Calculated properties

compound & space group & method & remark & formation enthalpy [eV atom⁻¹] \\
\hline
CsRb2K2H5 & C2/m & r²SCAN & - & -0.26 \\
NbMoSi4 & C2/m & SevenNet-l3i5 (machine-learned potential) & - & -0.51 \\
La3Ga2 & I4/mmm & optB88-vdW & doubtful: it includes the strain energy of another functional's geometry & -0.43 \\
MgCd$_2$ZnSe$_4$ & Pm, monoclinic & optB88-vdW & - & -0.79 \\
CdPb$_5$Se$_6$ & C2/m, monoclinic & r²SCAN & - & -0.67 \\
Cs$_2$K$_2$OAt$_2$ & I4/mmm, tetragonal & r²SCAN & - & -1.56 \\
AgAuCd$_2$Ga$_2$Te$_6$ & P1, triclinic & SOGGA & - & -0.20 \\
Ca$_2$ScTaO$_6$ & Fm$\bar{3}$m, cubic & r²SCAN & - & -3.36 \\
CsAuZrF$_6$ & C2, monoclinic & r²SCAN & - & -2.98 \\
TeCl & C2/m, monoclinic & optPBE-vdW & - & -0.49 \\
Ga$_3$AlAs$_3$Sb & Amm2, orthorhombic & WC & doubtful: it includes the strain energy of another functional's geometry & -0.27 \\
Pd$_4$CuIn$_3$ & P4/mmm, tetragonal & r²SCAN+SOC & - & -0.47 \\
In6PSb4As & C2 & r²SCAN & - & -0.27 \\
Pb$_2$Ge$_3$C & Cm, monoclinic & LDA & doubtful: it includes the strain energy of another functional's geometry & 0.59 \\
RuAsSe & P2$_1$/c, monoclinic & r²SCAN & - & -0.49 \\
HfTa2V3C6 & P4/mmm & r²SCAN & - & -0.63 \\
BaIr$_3$B$_2$ & P6/mmm, hexagonal & HSE06 & - & -0.51 \\
SrGeP & P4/nmm & vdW-DF-cx & doubtful: it includes the strain energy of another functional's geometry & -0.77 \\
In$_3$GaSb$_2$As$_6$ & P3m1, trigonal & PBEsol & - & 0.02 \\
Pb$_2$WO$_5$ & C2/c, monoclinic & PBEsol & - & -1.73 \\
Cu2ZnGeSe2Te2 & Fmm2 & PET-MAD-S 1.6 (machine-learned potential) & - & -0.32 \\
Li$_2$VI$_3$F & Immm, orthorhombic & HSE06 & - & -1.56 \\
PbHg$_2$ZnTe$_2$S$_2$ & Pmm2, orthorhombic & SCAN & doubtful: it includes the strain energy of another functional's geometry & -0.26 \\
RbLiCd$_3$O$_4$ & Cm, monoclinic & PBEsol & - & -1.24 \\